With DFT-LDA, we obtain for ZrTiSi4 (space group F222) (+2.4% uniaxial strain along [100]) a calculated VBM–CBM gap of 0.0 eV.
Calculations on orthorhombic In3P2As (space group Imm2, No. 44) with GFN1-xTB (tight binding) yield a G_H of 21.43 GPa, an aggregate Young's modulus Y (VRH) of 57.69 GPa, a ν_VRH of 0.346, a Vickers hardness predicted by an empirical model of 3.237 GPa, a longitudinal wave speed c_L in a polycrystal of 4.293 km/s and a polycrystalline transverse sound velocity of 2.085 km/s.